Formula, Method, Remark, Harmonic (Allen-Feldman) thermal conductivity at 600 K [W m-1 K-1]
amorphous zinc gallium germanium oxide (Zn0.42Ga0.29Ge0.29O1.435), r2SCAN+rVV10, a learned potential made the glass; this method failed its lab check; its conductivities tend to be low, 0.872
amorphous (Zr0.57Si0.26Hf0.17)O2, r2SCAN+rVV10, a learned potential made the glass; this method failed its lab check; its conductivities tend to be low, 1.01
amorphous tantalum barium zirconium germanium oxide (Ta0.62Ba0.15Zr0.13Ge0.1O2.16), r2SCAN+rVV10, a learned potential made the glass; this method failed its lab check; its conductivities tend to be low, 0.738
amorphous Al29Hf7.4La6.9O32.9N23.8, r2SCAN+rVV10, a learned potential made the glass; this method failed its lab check; its conductivities tend to be low, 1.04